crystal & symmetry & functional & minimum direct G0W0 band gap (HSE06 starting point) [eV] & E_g^dir − E_g (HSE06+G0W0) [eV] \\
\hline
InZnAsS & R3m & G0W0 from HSE06 & 1.35 & 0.00 \\
InZnSbSe & R3m & G0W0 from HSE06 & 0.35 & 0.00 \\